Simulation summary

Compound  Symmetry  Case  Functional  Calculated band gap [eV]  measured
SrPbZr3O8  Cm  -  HSE06 hybrid DFT  4.79  -
CsCaMnCl₆(100)  C2  6.9 Å thick film  PBEsol+DMFT  1.68  -
Co5Pd3  P3m1  (11-20) surface, 6.5 Å film  HSE06 hybrid DFT  0.00  -
Cu₈Si(100)  I4/mmm  11.3 Å thick film  HSE12  0.00  -
Cd₂Hg₄Se₃S₃  P1  -  DFT (PBEsol)  0.00  -
Ba3Al2Sn2  Immm  (100) surface, 11.4 Å film  r2SCAN meta-GGA  0.00  -
MnSnS₄  P2/m  two-dimensional (2D) nanosheet, layer number N = 1  r2SCAN+rVV10  0.39  -
InSbGeTe4  R3m  -  HSE03  0.35  -
PdS(101)  P4₂/mmc  9.1 Å thick film  HSE06 hybrid DFT  1.26  PdS (P42/m): band gap 1.6 eV (approximate, n-type)
Ni₈Zn₃Hg₃Ge₂  Amm2  -  HSE06 hybrid DFT  0.00  -
CaNi₂In₂(100)  I4/mmm  4.3 Å thick film  DFT (PBEsol)  0.00  -
Ti2PtNi2  -  (100) film, about 10 Å thick (on the ordered crystal's own axes), with Pd for the outermost Ni  HSE06 hybrid DFT  0.00  -
Rh₅CoAl₄  -  film with its surfaces parallel to the (110) planes, thickness ≈ 8 Å, Ga substituted for the outermost Al  HSE06 hybrid DFT  0.00  -
Ni₃Cu  C2/m  -  vdW-DF2  0.00  -
WPt₃Cu₂(101)  P4/mmm  8.0 Å thick film  DFT (PBEsol)  0.00  -
LaPt₂B₂C(100)  I4/mmm  9.6 Å thick film  HSE06 hybrid DFT  0.00  bulk LaPt2B2C (LuNi2B2C type, I4/mmm): band gap 0 eV (a metal, no gap)
InGa₂Al₃SbP₅  R3  -  mBJ  1.97  -
V₄SnC₂Se  P6̄m2  -  HISS  0.00  -
Zn₃PbS₄  Pm3̄m  -  SCAN  0.00  -
LaPtAuAl₂  -  film with its surfaces parallel to the (100) planes, slab thickness of about 9 Å, indexed in the ordered cell, Al atoms nearest the surface replaced with Ga  HSEsol  0.00  -
KGeH₃  P2₁/m  -  HSE06 hybrid DFT  3.18  -
BaHAt  P4/nmm  -  DFT (PBEsol)  2.38  -
WCr₂  I4/mmm  -  DFT (PBEsol)  0.00  -
TaVSi₂AsP  P4mm  -  r2SCAN meta-GGA  0.00  -
Hf₂NbAl(010)  Cmcm  14.8 Å thick film  HSE06 hybrid DFT  0.00  -
Zr₂AuAg(100)  I4/mmm  6.3 Å thick film  r2SCAN+SOC  0.00  -
MgZr₂In  P4/mmm  -  rVV10  0.00  -
Ca₂Ni₂Zn(100)  Immm  8.2 Å thick film  rev-vdW-DF2  0.00  -
La₄Te₃S(112̄0)  R3̄m  6.5 Å thick film  HSE06 hybrid DFT  0.00  -
CsMgBi  P4/nmm  (100) surface, 10.0 Å film  HSE12s  1.00  -
VSn₂(0001)  P6₂22  4.9 Å thick film  HSE12  0.00  -
Ce₄S₅O₃  P4̄3m  -  HSE06 hybrid DFT  1.64  -